Simulation summary

amorphous mixed oxide of indium, gallium and zinc in the atomic proportions 2:3:1, O atom (bonded to 2 Ga and 1 Zn; 3.16 Å from the defect) at an O vacancy (charge +2; the missing O was bonded to 1 In, 2 Ga and 1 Zn; nearest metals Zn at 2.2 Å, Ga at 2.3 Å, Ga at 2.3 Å, In at 2.5 Å and Ga at 3.3 Å) by DFT (r2SCAN) (remark: not checked against measurements; a learned potential made the glass; includes a lasting rearrangement of the glass; without the cell's charged background, about 0.2 eV higher per unit of positive charge; with the core hole its sign may differ) -> initial-state O 1s binding-energy shift (relative to its element's mean in the defect-free film) 0.03 eV, initial-state O 1s binding-energy shift (relative to the same atom without the defect) 0.11 eV
rhodium monosilicide (RhSi) (Pnma), tantalum impurity atoms dissolved, chemical potentials bounded by the elemental phases or spontaneous vacancy formation, competing compounds not considered by PBEsol on r2SCAN geometries (remark: the same calculation in r2SCAN missed its lab check; may not be converged with the cell's size; this route is in doubt) -> equilibrium activation energy of diffusion by Rh vacancies, from its most stable site (Rh-rich) 6.75 eV, equilibrium activation energy of diffusion by Rh vacancies, from its most stable site (Si-rich) 3.59 eV
SnF$_{4}$(001), reaction Sn* + CH3CN(g) → Sn(CH3CN)* at a top Sn atom (originally bonded to 6 F), 1.65 nm² slab cell by HSE06-D3(BJ)//r2SCAN+rVV10 (remark: not checked against measurements) -> reaction energy of the ligand's uptake -0.81 eV
layered hexagonal (held flat) AlN with P on 8.33% of the anion sites, stress-free, Al48P4N44 cell by r2SCAN+rVV10 -> mean Bader charge of Al 2.51 e, mean Bader charge of N -2.51 e, mean Bader charge of P -2.47 e
hexagonal lanthanum(III) oxide, C dopant on an O site ($\mathrm{C_{O}}$), total spin moment of 1 μB in the +5 charge state and 0 μB in the +4 charge state, with a metastable structure in the +4 charge state by HISS (remark: one charge is never the lowest (negative U); an unsure charge correction; such values missed their lab check) -> emission width at 0 K (electron capture at charge +5) 0.54 eV
reaction of In(OH)$_{2}$(H$_{2}$O)-OGa(OH)$_{2}$(H$_{2}$O) with H$_{3}$PO$_{4}$ in water breaking the In-O bond (cluster model of an In, Ga, Zn or Sn oxide such as IGZO or ITO), 3 additional explicit waters, etchant concentration 1 mol/L, via initial coordination of the entering group to the metal by ωB97M-V/C-PCM//B3LYP-D4 (remark: this method missed its lab check; the metal has fewer neighbors than in many solids, so may react far more easily than its film; the metal may hold too few waters; ωB97M-V's barriers on metals are below measured ones; forms with a further bridge, which can be much lower, were left out) -> Gibbs energy barrier at 25 °C (largest rise from the reactants or any minimum reached first) 39.5 kJ/mol, log10 of the Eyring rate per bond in s⁻¹ (25 °C, 1 mol/L of etchant) 5.9
bare Cu(100), ordered monolayer of the phosphonic acid C6H2F5O3P (R-PO(OH)2 → RPO3H* + ½ H2, R = pentafluorophenyl), 3.16 molecules per nm², 2 per cell by optB88-vdW on rev-vdW-DF2 geometries (remark: not checked against measurements; noisy by about 0.05 eV) -> work function of the uncoated surface 4.82 eV
the reaction HCOOH* → HCO* + OH* on Ru(10-15) precovered with 2.4 Me-amd per nm², 1.69 nm² cell, Me-amd: N,N'-dimethylacetamidinate by r2SCAN+rVV10//rev-vdW-DF2 (remark: the same calculation in rev-vdW-DF2 missed its lab check on clean surfaces' barriers) -> activation barrier from the adsorbed reactant 0.13 eV